DFT results

Formula & System & Functional & Remark & Result \\
\hline
OH-terminated amorphous SiO2 (4.1 OH nm⁻²) & MoO2Br2 adsorbed on a full inhibitor layer of bis(dimethylamino)dimethylsilane (bound by SiMe2(NMe2)2 + H* → SiC4H12N* + C2H7N; 2.1 per nm²), in-plane cell area 1.45 nm² & transition-state theory on HSE06-D3(BJ)//r2SCAN+rVV10 & not checked against measurements; one patch of a glass that a learned potential made; the slab has a lower form; with estimated vibrations & Arrhenius activation energy E_a,des for desorption of the intact molecule, T = 400 °C 0.79 eV; log10 of the rate constant for non-dissociative desorption in s⁻¹ at 250 °C 10.5; log10 of the rate constant for non-dissociative desorption in s⁻¹ at 400 °C 12.2 \\
Ru(0001) with a (2×2) overlayer of 0.25 ML O in hcp hollow sites & tetrakis(dimethylamido)hafnium adsorbed, in-plane cell area 1.01 nm² & transition-state theory on optB88-vdW//r2SCAN+rVV10 & not checked against measurements; crowded by its periodic images & Arrhenius activation energy E_a,des for desorption of the intact molecule, T = 250 °C 2.72 eV; log10 of the rate constant for non-dissociative desorption in s⁻¹ at 150 °C -8.7; log10 of the rate constant for non-dissociative desorption in s⁻¹ at 250 °C -2.4; log10 of the rate constant for non-dissociative desorption in s⁻¹ at 350 °C 1.8; log10 of the rate constant for non-dissociative desorption in s⁻¹ at 450 °C 4.8 \\
amorphous Si3N4 with 4.3 NH2 and 4.3 NH per nm² & tetrakis(ethylmethylamido)hafnium adsorbed on a full inhibitor layer of acetic acid (bound by AcOH + NH2* → C2H3O2* + NH3; 4.3 per nm²), 1.16 nm² cell & transition-state theory on HSE06-D3(BJ)//r2SCAN+rVV10 & not checked against measurements; crowded by its periodic images; one patch of a glass that a learned potential made; the slab has a lower form; with estimated vibrations & Arrhenius activation energy E_a,des for desorption of the intact molecule, T = 250 °C 0.88 eV; log10 of the rate constant for non-dissociative desorption in s⁻¹ at 150 °C 10.0; log10 of the rate constant for non-dissociative desorption in s⁻¹ at 250 °C 12.0 \\
OH-terminated amorphous Al2O3 (7.2 OH nm⁻²) & MoO2Cl2 adsorbed on a full inhibitor layer of methanesulfonic acid (bound by MeSO3H + OH* → CH3SO3* + H2O; 3.6 per nm²), in-plane cell area 1.11 nm² & transition-state theory on optB88-vdW//r2SCAN+rVV10 & not checked against measurements; one patch of a glass that a learned potential made; the slab has a lower form; with estimated vibrations & Arrhenius activation energy E_a,des for desorption of the intact molecule, T = 400 °C 0.79 eV; log10 of the rate constant for non-dissociative desorption in s⁻¹ at 250 °C 9.7; log10 of the rate constant for non-dissociative desorption in s⁻¹ at 400 °C 11.4; log10 of the rate constant for non-dissociative desorption in s⁻¹ at 550 °C 12.5 \\
OH-terminated amorphous HfO2 (6.7 OH nm⁻²) & (cyclopentadienyl)tris(dimethylamido)hafnium adsorbed on a full inhibitor layer of trichloro(propyl)silane (bound by Si(nPr)Cl3 + H* → SiC3H7Cl2* + HCl; 2.5 per nm²), less one molecule per cell,, in-plane cell area 1.19 nm² & transition-state theory on optB88-vdW//r2SCAN+rVV10 & not checked against measurements; one patch of a glass that a learned potential made; with estimated vibrations & Arrhenius activation energy E_a,des for desorption of the intact molecule, T = 250 °C 1.30 eV; log10 of the rate constant for non-dissociative desorption in s⁻¹ at 150 °C 3.6; log10 of the rate constant for non-dissociative desorption in s⁻¹ at 250 °C 6.6; log10 of the rate constant for non-dissociative desorption in s⁻¹ at 350 °C 8.6 \\
hydroxylated monoclinic ZrO2(-111), with 4.5 bridging OH per nm² & MoCl5 adsorbed on a full inhibitor layer of (dimethylamino)trimethylsilane (bound by SiMe3(NMe2) + H* → SiC3H9* + C2H7N; 3.0 per nm²), less one molecule per cell,, 1.33 nm² cell & transition-state theory on optB88-vdW//r2SCAN+rVV10 & not checked against measurements; with estimated vibrations & Arrhenius activation energy E_a,des for desorption of the intact molecule, T = 400 °C 1.85 eV; log10 of the rate constant for non-dissociative desorption in s⁻¹ at 250 °C -0.1; log10 of the rate constant for non-dissociative desorption in s⁻¹ at 400 °C 3.9; log10 of the rate constant for non-dissociative desorption in s⁻¹ at 550 °C 6.4 \\
OH-terminated amorphous TiO2 (4.1 OH nm⁻²) & aniline adsorbed, in-plane cell area 1.46 nm² & transition-state theory on ωB97M-V//r2SCAN+rVV10 & not checked against measurements; one patch of a glass that a learned potential made & Arrhenius activation energy E_a,des for desorption of the intact molecule, T = 250 °C 1.24 eV; log10 of the rate constant for non-dissociative desorption in s⁻¹ at 150 °C 3.1; log10 of the rate constant for non-dissociative desorption in s⁻¹ at 250 °C 5.9; log10 of the rate constant for non-dissociative desorption in s⁻¹ at 350 °C 7.8; log10 of the rate constant for non-dissociative desorption in s⁻¹ at 450 °C 9.2 \\
bare TiN(100) & MoF6 adsorbed on a full inhibitor layer of acetic acid (bound by AcOH → C2H3O2* + ½ H2; 5.6 per nm²), less one molecule per cell,, 1.78 nm² cell & transition-state theory on optB88-vdW//r2SCAN+rVV10 & not checked against measurements; with estimated vibrations & Arrhenius activation energy E_a,des for desorption of the intact molecule, T = 400 °C 3.40 eV; log10 of the rate constant for non-dissociative desorption in s⁻¹ at 250 °C -15.0; log10 of the rate constant for non-dissociative desorption in s⁻¹ at 400 °C -7.7; log10 of the rate constant for non-dissociative desorption in s⁻¹ at 550 °C -3.1 \\
bare Mo(110) & bis(ethylcyclopentadienyl)ruthenium adsorbed, 1.12 nm² cell & transition-state theory on optB88-vdW//r2SCAN+rVV10 & not checked against measurements; the adsorbed molecule has a nearly broken bond & Arrhenius activation energy E_a,des for desorption of the intact molecule, T = 250 °C 2.97 eV; log10 of the rate constant for non-dissociative desorption in s⁻¹ at 150 °C -16.6; log10 of the rate constant for non-dissociative desorption in s⁻¹ at 250 °C -9.8; log10 of the rate constant for non-dissociative desorption in s⁻¹ at 350 °C -5.2; log10 of the rate constant for non-dissociative desorption in s⁻¹ at 450 °C -2.0 \\
bare tungsten(110) & bis(ethylcyclopentadienyl)ruthenium adsorbed on a full inhibitor layer of aniline (bound by aniline → C6H6N* + ½ H2; 2.0 per nm²), in-plane cell area 1.48 nm² & transition-state theory on optB88-vdW//r2SCAN+rVV10 & not checked against measurements; with estimated vibrations & Arrhenius activation energy E_a,des for desorption of the intact molecule, T = 250 °C 1.10 eV; log10 of the rate constant for non-dissociative desorption in s⁻¹ at 150 °C 5.2; log10 of the rate constant for non-dissociative desorption in s⁻¹ at 250 °C 7.7; log10 of the rate constant for non-dissociative desorption in s⁻¹ at 350 °C 9.4 \\
bare copper(111) & pentakis(dimethylamido)tantalum adsorbed on a full inhibitor layer of acetic acid (bound by AcOH → C2H3O2* + ½ H2; 6.7 per nm²), less one molecule per cell,, in-plane cell area 1.48 nm² & transition-state theory on r2SCAN+rVV10 & not checked against measurements; with estimated vibrations & Arrhenius activation energy E_a,des for desorption of the intact molecule, T = 250 °C 0.75 eV; base-10 logarithm of the Arrhenius A factor for non-dissociative desorption in s⁻¹ at 250 °C 19.6; log10 of the rate constant for non-dissociative desorption in s⁻¹ at 150 °C 10.7; log10 of the rate constant for non-dissociative desorption in s⁻¹ at 250 °C 12.4 \\